Simulation summary

Within r²SCAN+rVV10 shifted to the HSE06 gap, C10H16Cl4N6Pd (P-1) is found to have a long-wavelength index of refraction of 1.86, a clamped-ion dielectric permittivity ε(∞) of 3.45, a RI at 589 nm of 1.93, a static electronic birefringence of 0.329, an optical birefringence at 589 nm of 0.383 and an energy at which direct absorption first reaches 1 per micrometre of 2.56 eV.